DFT results

Task: estimate the HSE06 result for a neutral Ga vacancy (V_{Ga}) (site 2 of 3) in Ga3As2Sb (P-4m2) (24-atom cell, from the pure elements) (remark: doubtful: it includes the strain energy of another functional's geometry).
Answer: formation energy 3.01 eV